Computed values

r²SCAN predicts that tetragonal Ca2NiPt3Al4 (P-4m2, No. 115) has a width of hyperbolic range of 0.00 eV and a mean interband ε2 from 800 to 2500 nm of 49. r²SCAN predicts that monoclinic Zr3TiSi4 (Pm, No. 6) has an elastic constant (C46) of -2.0 GPa. r²SCAN predicts that triclinic Zr6AgO (P-1, No. 2) has a colour CIELAB (L*) of 79, a colour CIELAB (a*) of 1, a colour CIELAB (b*) of 1 and a colour CIELAB (C*) of 1. r2SCAN+U gives AmV(PO4)2 (C2/m) a nearest neighbours (P–O) of 1.51 Å, a nearest neighbours (V–O) of 1.92 Å and a nearest neighbours (Am–O) of 2.42 Å. r²SCAN predicts that orthorhombic CaZn2In (Pmma, No. 51) has a nearest neighbours (Zn–Zn) of 2.60 Å, a nearest neighbours (Zn–In) of 2.89 Å and a nearest neighbours (Ca–Zn) of 3.03 Å. r²SCAN predicts that monoclinic AgHgPS4 (Pc, No. 7) has an elastic constant (C46) of 0.0 GPa. r²SCAN gives BaAgAl6 (P4/mmm) a colour CIELAB (L*) of 80, a colour CIELAB (a*) of -1, a colour CIELAB (b*) of -4 and a colour CIELAB (C*) of 4. r2SCAN+rVV10 predicts that monoclinic KCeAuTe3 (P21/m, No. 11) has a formation energy of -1.07 eV/atom. r²SCAN gives monoclinic Y2InGe (P21/m, No. 11) a wavelength (dip in reflectance) of 600 nm and a reflectance (dip in reflectance) of 40 %. r²SCAN gives orthorhombic Ba6AuZn5 (Cmmm, No. 65) a plasma frequency of 3.80 eV, a rms Fermi velocity of 4.86 ×10⁵ m/s, a resistivity times mean free path of 17.7 ×10⁻¹⁶ Ω m², a lowest plasma frequency of 3.66 eV, a highest plasma frequency of 4.01 eV and a resistivity times mean free path along best axis of 15.4 ×10⁻¹⁶ Ω m². r2SCAN+rVV10 gives triclinic C8H6ClI (P1, No. 1) a mean Bader charge (C) of -0.04 e, a mean Bader charge (H) of 0.07 e, a mean Bader charge (I) of 0.12 e and a mean Bader charge (Cl) of -0.26 e. r2SCAN+U gives rhombohedral MnGeF6 (R-3, No. 148) an electron mass (in the ab plane) of 0.62 m_e and an electron mass (along c) of 0.57 m_e.